According to r2SCAN meta-GGA, Nb substituting for Ta (site 2 of 2) in ZrTiTa2Si8 (Pmm2) (1 in 8) has a lattice constant a of 3.571 Å, a lattice constant b of 3.596 Å, a lattice parameter c of 14.14 Å, a mean dopant–neighbour distance over the 10 closest atoms of 2.717 Å and an atomic volume change ΔΩ/Ω$_0$ of 0.068 %.
According to r2SCAN meta-GGA, Cd1 Pb2 Se2 Te1 (P$\bar{3}$m1) has a lattice constant a of 4.335 Å and a lattice parameter c of 10.64 Å.
According to HSE06 hybrid DFT, F1 K1 (Pm$\bar{3}$m) has a lattice constant a of 3.226 Å, a calculated density of 2.874 g/cm3, an average nearest-neighbor distance ⟨d$_{NN}$⟩ of 2.794 Å and a minimum distance between any two atoms of 2.794 Å. Experimentally, F1 K1 (carobbiite, Fm-3m) has a density of 2.48 g/cm³.
At the HSE06 hybrid DFT level, ordered Mg$_{0.8}$Cd$_{0.2}$Te (R3m) shows a lattice constant a of 4.584 Å, a lattice parameter c of 56.06 Å, a calculated density of 4.139 g/cm3, an average nearest-neighbor distance ⟨d$_{NN}$⟩ of 2.800 Å and a minimum distance between any two atoms of 2.794 Å.
According to HSE06 hybrid DFT, tungsten substituting for molybdenum in Mo1 O5 Pb2 (C2/m) (16.7% W) has a lattice constant a of 14.33 Å, a lattice constant b of 5.865 Å, a lattice parameter c of 7.456 Å, a mean dopant–neighbour distance over the 4 closest atoms of 1.773 Å and an atomic volume change ΔΩ/Ω$_0$ of 0.072 %.
At the r2SCAN+D3(BJ) level, iodine substituting for tellurium in Hf1 Se3 Ta1 Te1 (P3m1) (1 in 4) shows a lattice constant a of 3.694 Å, a lattice parameter c of 12.86 Å, a mean dopant–neighbour distance over the 3 closest atoms of 2.982 Å and an atomic volume change ΔΩ/Ω$_0$ of 2.007 %.
According to r2SCAN meta-GGA, arsenic substituting for bismuth in Bi3 Ca5 (P6$_3$/mcm) (1 in 12) has a lattice constant a of 9.153 Å, a lattice parameter c of 7.094 Å, a mean dopant–neighbour distance over the 11 closest atoms of 3.445 Å and an atomic volume change ΔΩ/Ω$_0$ of -1.496 %.
According to r2SCAN+D3(BJ), Te6 Ti1 Zr2 (C2/m) has a lattice constant a of 15.02 Å, a lattice constant b of 3.912 Å, a lattice parameter c of 9.516 Å, a calculated density of 6.209 g/cm3, an average nearest-neighbor distance ⟨d$_{NN}$⟩ of 2.833 Å and a lattice angle β of the conventional cell of 107.7 °.
At the r2SCAN meta-GGA level, tantalum substituting for molybdenum (site 2 of 3) in Mo2 Pt1 W1 (Amm2) (1 in 16) shows a lattice constant a of 3.999 Å, a lattice constant b of 7.875 Å, a lattice parameter c of 7.916 Å, a mean dopant–neighbour distance over the 12 closest atoms of 2.837 Å and an atomic volume change ΔΩ/Ω$_0$ of 0.473 %.
According to r2SCAN meta-GGA, selenium substituting for phosphorus (4-fold site) in Ba1 Mn4 P4 Y1 (P4/mmm) (1 in 16) has a lattice constant a of 3.772 Å, a lattice parameter c of 11.85 Å, a mean dopant–neighbour distance over the 4 closest atoms of 2.501 Å and an atomic volume change ΔΩ/Ω$_0$ of 1.136 %.
At the r2SCAN meta-GGA level, palladium substituting for rhodium (site 1 of 2) in Al2 Rh1 (P$\bar{6}$2m) (5.56% Pd) shows a lattice constant a of 7.112 Å, a lattice parameter c of 2.936 Å, a mean dopant–neighbour distance over the 11 closest atoms of 2.652 Å and an atomic volume change ΔΩ/Ω$_0$ of 0.246 %.
At the r2SCAN meta-GGA level, CsMnO6At (P312) shows a lattice constant a of 5.185 Å and a lattice parameter c of 6.842 Å.